Computed values

Calculations on a Ga atom (neighbours O at 1.81, 1.81, 1.89 and 1.89 Å; nearest metal Ga at 3.05 Å) in amorphous InGaZnO4 with a low mass density of 4.75 g cm⁻³ (defect-free, quenched sample 8) with r2SCAN ΔSCF (remark: not checked against measurements; a learned potential made the glass) yield an EB(Ga 2p) − ⟨EB(Ga 2p, defect-free film)⟩ of -0.07 eV.